Crystal; Space group; Case; Method; Remark; Theoretical VBM–CBM gap [eV]; observed
tetragonal PbZn₂Se₄; I4̄; -; PBE0; -; 1.4; -
1T-WS2; P-3m1; -; rev-vdW-DF2; -; 0.0; WS2 (P63/mmc): band gap = 1.35 eV (indirect)
tetragonal Al₃Co₄Ti; P4/mmm; (110) biaxial strain, ε = +2.4%; DFT (r2SCAN); -; 0.0; -
monoclinic ordered MgSn₀.₅Ge₀.₅O₃; C2/m; -; hybrid DFT (HSE06); -; 4.3; -
trigonal MoTiWS₆; P3m1; -; HSEsol; -; 0.0; -
GaBiSe2Te; P3m1; +1.6% biaxial strain in the (0001) plane, other dimensions held; rev-vdW-DF2; -; 0.0; -
TiMo2Al2; P4/mbm; -; HSEsol; -; 0.0; -
hexagonal SnPdU; P6/mmm; -; optB86b-vdW; -; 0.0; SnPdU (GaGeLi type, P63mc): band gap = 0 eV (a metal, no gap)
monoclinic Hf₅TeS₃; Cm; -; DFT-PBEsol; -; 0.0; -
trigonal Ga₂In₃BP₆; P3m1; -; hybrid DFT (HSE06); -; 0.6; -
Al5SiS4; I4/m; at 8 GPa; DFT-PBEsol; -; 0.0; -
hexagonal InTi₂N; P6₃/mmc; (101̄0) biaxial strain, ε = -0.8%; PBEsol+DMFT; -; 0.0; unstrained InTi2N (Cr2AlC type, P63/mmc): band gap = 0 eV (a metal, no gap)
monoclinic ordered In₀.₆Al₀.₄Sb₀.₆As₀.₄; Cm; (001) biaxial strain, ε = -2%; DFT-PBEsol; doubtful: the gap is so narrow that the bands may be crossed or inverted; 0.1; -
monoclinic ScPS₂; C2/c; -; hybrid DFT (HSE06); -; 0.0; -
rhombohedral ordered Sn₀.₄Si₀.₂Ge₀.₄; R3m; -; hybrid DFT (HSE06); doubtful; 0.3; -
hexagonal AlInZn₄O₇; P6₃/mmc; uniaxial strain ε = -0.8% along [11̄00]; HSE06@PBE; -; 3.1; -